{"formula": "Au2Ag3", "sg": "C2/m", "xc": "SOGGA", "formation energy [eV/atom]": -0.05}
{"formula": "tin germanide (Sn2Ge3)", "sg": "R3m", "xc": "LDA", "remark": "doubtful: it includes the strain energy of another functional's geometry", "formation energy [eV/atom]": 0.04}
{"formula": "Sn2HgSe2Te", "sg": "P3m1", "xc": "BEEF-vdW", "formation energy [eV/atom]": -0.24}
{"formula": "In2AgCuSe2Te2", "sg": "P1", "xc": "PET-OMat-S (machine-learned potential)", "formation energy [eV/atom]": -0.35}
{"formula": "BeGeN2", "sg": "I-42d", "xc": "MACE-MPA-0 (machine-learned potential)", "formation energy [eV/atom]": -0.68}
{"formula": "Y2SSe2", "sg": "Immm", "xc": "PET-MAD-S 1.6+D3(BJ) (machine-learned potential)", "formation energy [eV/atom]": -2.29}
{"formula": "Sn7S2Se2Te3", "sg": "R-3m", "xc": "LDA", "remark": "doubtful: it includes the strain energy of another functional's geometry", "formation energy [eV/atom]": -0.37}
{"formula": "cubic antiperovskite Mg3NAs", "xc": "r²SCAN", "formation energy [eV/atom]": -0.89}
{"formula": "CaPd2Zn2", "sg": "I4/mmm", "xc": "r2SCAN+SOC", "formation energy [eV/atom]": -0.56}
{"formula": "Sn2HfSiO8", "sg": "Cmm2", "xc": "PBEsol", "formation energy [eV/atom]": -2.42}
{"formula": "barium strontium tin telluride (BaSrSnTe3)", "sg": "C2/m", "xc": "MACE-MPA-0 (machine-learned potential)", "formation energy [eV/atom]": -1.25}
{"formula": "cadmium gallium selenide (CdGa2Se2)", "sg": "R-3m", "xc": "LDA", "formation energy [eV/atom]": -0.30}